Computed values

[DFT-PBEsol] Zn7Ga3 (P-1): density of electronic states g(E) within roughly 0.2 eV on either side of the Fermi level = 0.281 states/eV per atom, G_H = 16.76 GPa, E_Hill = 46.77 GPa, ν_VRH = 0.395, longitudinal wave velocity of the polycrystalline aggregate = 3.647 km s⁻¹, shear sound speed (polycrystalline) = 1.518 km s⁻¹
[DFT-r2SCAN] tetragonal Ir3Pt (I4/mmm), (100) surface plane, 3.8 Å slab: density of electronic states g(E) within roughly 0.2 eV on either side of the Fermi level = 1.747 states/eV per atom
[DFT-HSE06] Sc2Pt2Ga3Al (Cm), (010) surface, 4.2 Å film: density of electronic states g(E) within roughly 0.2 eV on either side of the Fermi level = 0.511 states/eV per atom
[optPBE-vdW] orthorhombic Y4AlSe2 (Cmcm), (110) surface plane, 7.6 Å slab: density of electronic states g(E) within roughly 0.2 eV on either side of the Fermi level = 0.811 states/eV per atom
[DFT-PBEsol] BaAg5Ga2 (Immm): density of electronic states g(E) within roughly 0.2 eV on either side of the Fermi level = 0.449 states/eV per atom, G_H = 20.87 GPa, E_Hill = 57.02 GPa, ν_VRH = 0.366, longitudinal wave velocity of the polycrystalline aggregate = 3.460 km s⁻¹, shear sound speed (polycrystalline) = 1.591 km s⁻¹
[DFT-PBEsol] Ba2YS3, (10-10) film, ~14 Å thick, indexed on the ordered crystal's axes, outermost Ba replaced by Pb: density of electronic states g(E) within roughly 0.2 eV on either side of the Fermi level = 0.409 states/eV per atom
[DFT-PBEsol] monoclinic NbWAl6 (C2/m), (010) surface plane, 7.7 Å slab: density of electronic states g(E) within roughly 0.2 eV on either side of the Fermi level = 0.501 states/eV per atom
[DFT-PBEsol] tetragonal Ti2NbIn (P4/mmm): density of electronic states g(E) within roughly 0.2 eV on either side of the Fermi level = 0.995 states/eV per atom, average electron speed at the Fermi level = 3.271 10⁵ m/s, G_H = 54.60 GPa, E_Hill = 142.4 GPa, elastic stiffness coefficient c11 = 176.6 GPa, elastic stiffness coefficient c12 = 107.9 GPa
[r²SCAN+SOC] tetragonal Ti5Ru4Rh (P4/mmm): density of electronic states g(E) within roughly 0.2 eV on either side of the Fermi level = 0.395 states/eV per atom
[vdW-DF-C09] Ge3O4, (010) film, about 12 Å thick, with Se for the outermost O: density of electronic states g(E) within roughly 0.2 eV on either side of the Fermi level = 0.076 states/eV per atom
[rev-vdW-DF2] rhombohedral NbBSe (R-3m): density of electronic states g(E) within roughly 0.2 eV on either side of the Fermi level = 0.251 states/eV per atom
[r²SCAN+rVV10] tetragonal MgMnCu2S4 (I-42m), (100) surface plane, 13.3 Å slab: density of electronic states g(E) within roughly 0.2 eV on either side of the Fermi level = 0.296 states/eV per atom, electron spin polarization in an energy window around E_F = 97.73 %, largest local magnetic moment (spin contribution) = 4.055 Bohr magnetons
[HISS] rhombohedral Zr2GaC (R3m), (11-20) surface plane, 8.2 Å slab: density of electronic states g(E) within roughly 0.2 eV on either side of the Fermi level = 0.482 states/eV per atom
[DFT-PBEsol] BaY4In5 (P4/mmm) (remark: doubtful): density of electronic states g(E) within roughly 0.2 eV on either side of the Fermi level = 0.560 states/eV per atom
[vdW-DF3-opt2] tetragonal Sc2HfIr3 (P4/mmm), (110) surface plane, 6.6 Å slab (remark: doubtful): density of electronic states g(E) within roughly 0.2 eV on either side of the Fermi level = 0.669 states/eV per atom
[DFT-PBEsol] orthorhombic TaNbMo2 (Cmm2), (100) surface plane, 9.5 Å slab: density of electronic states g(E) within roughly 0.2 eV on either side of the Fermi level = 1.147 states/eV per atom
[r²SCAN+rVV10] tetragonal V5Cr3 (P4/mmm): density of electronic states g(E) within roughly 0.2 eV on either side of the Fermi level = 1.180 states/eV per atom
[DFT-r2SCAN] Ta2AuAl, (110) film, thickness ~8 Å, In replacing the outermost Al atoms: density of electronic states g(E) within roughly 0.2 eV on either side of the Fermi level = 0.668 states/eV per atom
[DFT-r2SCAN] orthorhombic Mg2ScSn3 (Cmmm), (010) surface plane, 7.1 Å slab: density of electronic states g(E) within roughly 0.2 eV on either side of the Fermi level = 0.371 states/eV per atom
[DFT-r2SCAN] rhombohedral In6Al7 (R-3m), (10-11) surface plane, 9.5 Å slab: density of electronic states g(E) within roughly 0.2 eV on either side of the Fermi level = 0.387 states/eV per atom
[DFT-PBEsol] monoclinic Cr2ZrS4 (C2/m), (001) surface plane, 16.2 Å slab: density of electronic states g(E) within roughly 0.2 eV on either side of the Fermi level = 0.516 states/eV per atom, electron spin polarization in an energy window around E_F = 32.71 %, largest local magnetic moment (spin contribution) = 2.683 Bohr magnetons
[DFT-PBEsol] tetragonal Sc3Ru2Al (P4/mmm), (101) surface plane, 12.3 Å slab: density of electronic states g(E) within roughly 0.2 eV on either side of the Fermi level = 0.693 states/eV per atom
[DFT-PBEsol] Cr2O3, (010) film, thickness ~8 Å, Mn replacing the outermost Cr atoms: density of electronic states g(E) within roughly 0.2 eV on either side of the Fermi level = 0.238 states/eV per atom, largest local magnetic moment (spin contribution) = 3.265 Bohr magnetons
[DFT-r2SCAN] cubic Ni6Zn2C (Fm-3m), (111) surface plane, 16.6 Å slab: density of electronic states g(E) within roughly 0.2 eV on either side of the Fermi level = 0.428 states/eV per atom